When the Σ5 (310)[001] symmetric tilt coincidence-site-lattice boundary in CsCl-type RhAl with Ag occupying the Al site (one impurity atom per 0.84 nm²) is calculated with DFT (r2SCAN) (remark: not checked against measurements), the lowest segregation energy, referenced to a substitutional site in bulk RhAl (negative values favour segregation) is -0.61 eV.